Zr$_{5}$Sn$_{2}$C$_{3}$ (#166) was studied in PBEsol, where its density of electronic states g(E) within roughly 0.2 eV on either side of the Fermi level equals 0.285 states/eV per atom.

Pt4NiHg (P4/mmm) (on the lattice of Pt4NiZn) was studied in AM05+SOC, where its density of electronic states g(E) within roughly 0.2 eV on either side of the Fermi level equals 1.054 states/eV per atom, its largest on-site spin moment equals 0.363 μB and its maximum on-site orbital magnetic moment (absolute value) equals 0.029 μB.